Relaxed structures from a DFT study of Ru on Ti's site in TiO2 (P42/mnm)

They can include metastable forms, forms that only their symmetry keeps from distorting, and reference structures, such as a clean host or a free molecule. Many lattices were held, and may come from another functional. Learned potentials proposed many of the starting structures, and made any amorphous part.

A supercell with the defect (96 O, 1 Ru and 47 Ti atoms, charge -1, net moment 1 μB), relaxed in HSE06:
144
Lattice="0 9.1924 8.8595 9.1924 0 -8.8595 0 9.1924 -8.8595" pbc="T T T"
Ti 9.185 9.194 -14.859
O 7.787 7.786 -14.768
O 8.304 5.494 -13.291
O 5.496 8.303 -13.293
O 8.294 10.09 -13.277
Ti 6.886 11.497 -13.271
Ti 9.179 9.204 -11.868
Ti 9.149 4.576 -11.815
O 7.787 7.788 -11.809
Ti 4.553 9.172 -11.81
O 6 10.602 -11.809
O 7.781 12.384 -11.809
Ti 6.919 11.476 -10.364
O 8.299 5.491 -10.335
Ti 6.886 6.906 -10.337
O 5.49 8.299 -10.334
O 3.702 10.081 -10.338
O 8.295 10.09 -10.331
O 5.489 12.897 -10.334
O 8.305 14.685 -10.338
O 7.779 3.193 -8.86
O 6.001 6.001 -8.86
O 3.193 7.78 -8.859
O 7.787 7.787 -8.86
Ti 4.628 9.228 -8.86
O 5.993 10.594 -8.859
O 7.79 12.392 -8.861
Ti 4.606 13.781 -8.86
Ti 9.153 13.755 -8.861
Ti 6.876 2.304 -7.412
O 5.484 3.708 -7.381
O 3.708 5.484 -7.38
O 8.299 5.49 -7.386
Ti 2.298 6.874 -7.397
Ti 6.9 6.885 -7.38
O 5.49 8.298 -7.384
O 3.7 10.081 -7.382
O 8.295 10.09 -7.391
Ti 2.305 11.473 -7.382
Ti 6.916 11.455 -7.365
O 5.488 12.896 -7.386
O 8.302 14.684 -7.383
Ti 6.906 16.071 -7.383
O 8.249 0.944 -7.309
O 0.94 8.251 -7.314
O 5.979 1.412 -5.894
O 3.19 3.189 -5.906
O 7.779 3.212 -5.893
Ti 9.166 4.539 -5.906
Ti 4.592 4.6 -5.889
O 1.413 5.98 -5.895
O 6.003 6.002 -5.906
O 3.211 7.778 -5.895
O 7.788 7.786 -5.91
Ti 4.565 9.133 -5.904
O 1.406 10.597 -5.909
O 6.003 10.602 -5.911
O 3.192 12.383 -5.899
O 7.785 12.384 -5.911
Ti 4.597 13.779 -5.92
O 6.002 15.192 -5.899
Ti 6.903 11.479 -4.457
Ti 2.307 2.293 -4.421
O 5.49 3.703 -4.429
O 3.704 5.488 -4.428
O 8.304 5.496 -4.427
Ti 2.275 6.91 -4.399
Ti 6.904 6.895 -4.426
O 0.898 8.294 -4.416
O 5.495 8.304 -4.428
O 3.697 10.081 -4.432
O 8.295 10.091 -4.445
Ti 2.296 11.49 -4.431
O 0.889 12.889 -4.433
O 5.489 12.896 -4.431
O 3.704 14.682 -4.432
Ti 6.895 16.085 -4.433
O 3.191 3.192 -2.962
O 6.001 6.001 -2.961
O 7.786 7.788 -2.952
Ti 4.625 9.246 -2.957
O 5.981 10.606 -2.966
O 3.189 12.383 -2.955
O 7.78 12.405 -2.965
Ti 0.031 13.845 -2.951
Ti 4.594 13.79 -2.97
O 1.414 15.173 -2.968
O 6.002 15.196 -2.955
O 3.213 16.972 -2.967
Ti 4.591 4.616 -2.937
O 1.408 6.001 -2.949
O 3.19 7.784 -2.949
O 1.405 10.598 -2.95
O 0.943 17.441 -1.553
Ti 2.286 2.319 -1.471
O 0.891 3.701 -1.478
O 3.705 5.489 -1.476
Ti 2.282 6.926 -1.492
Ti 6.882 6.917 -1.474
O 0.899 8.294 -1.468
O 5.493 8.303 -1.478
O 3.702 10.086 -1.475
O 8.253 10.134 -1.545
Ti 2.285 11.499 -1.475
Ti 6.889 11.513 -1.458
O 0.894 12.895 -1.475
O 5.485 12.901 -1.48
O 3.708 14.677 -1.481
Ti 2.317 16.084 -1.443
Ru 0.001 0 0
O 1.414 1.413 -0.001
O 3.19 3.19 0
Ti 0.032 4.637 0.003
O 1.403 5.992 0
O 6.003 6.003 -0.001
O 3.201 7.79 -0.002
O 7.78 7.778 0
Ti 0.006 9.182 0.003
Ti 4.558 9.165 0.001
O 1.405 10.598 -0.001
O 5.999 10.606 -0.001
O 3.191 12.384 -0.001
Ti 4.595 13.786 0.001
O 1.413 15.192 0
O 0.889 3.7 1.478
O 3.703 5.489 1.475
Ti 2.287 6.897 1.508
O 0.897 8.295 1.468
O 5.492 8.303 1.478
O 3.702 10.086 1.473
Ti 2.304 11.48 1.481
O 0.893 12.893 1.475
O 1.41 6.001 2.949
O 3.193 7.784 2.948
O 1.406 10.596 2.948
Ti 0.006 9.189 3.008
Ti 4.646 9.208 2.952
Ti 0.044 13.799 2.956
Ti 2.295 6.9 4.415
O 0.9 8.294 4.416
O 3.697 10.082 4.433
O 0.889 12.89 4.431
O 1.405 10.599 5.907
Ti 0.006 9.198 6.002
